Compound & Space group & Case & Method & Remark & Result \\
\hline
Sc6ZnAl5 & Cmmm & - & HSE06 hybrid DFT & doubtful: it includes the strain energy of another functional's geometry & formation energy per atom -0.50 eV/atom \\
LiIn2BiSeS & Imm2 & - & optB88-vdW & - & cell volume per atom 29.6 Å^3/atom \\
Ta$_{5}$Sb$_{4}$ & I4/m & - & r2SCAN-L & - & density of states N(E) averaged over approximately E$_{F}$ ± 0.4 eV 0.403 states/eV per atom \\
MnGa & R$\bar{3}$m & point defect Pb$_{\mathrm{Ga}}$ (site 2 of 3), 1 in 13 & r2SCAN meta-GGA & doubtful & net spin magnetisation per cell 38.16 Bohr magnetons \\
Fe3Co2Ni & P3m1 & (11-20) surface, 3.7 Å film & PET-OMat-S (machine-learned potential) & not the ground state & surface energy σ 2.39 J m-2 \\
PuIn & P4/mmm & (101) surface, 10.5 Å film & TASK & - & magnetic moment 3.00 μB/atom \\
Ti$_{17}$MoSi$_{6}$C$_{6}$ & Amm2 & - & WC & - & density of states N(E) averaged over approximately E$_{F}$ ± 0.4 eV 0.597 states/eV per atom \\
Cr4Ga & I4/m & V substituting for Cr, 8.33% V & HISS & doubtful: the average over energy may be far from the value at the Fermi level itself, and can even change the other way & density of states N(E) averaged over approximately E$_{F}$ ± 0.4 eV 0.368 states/eV per atom \\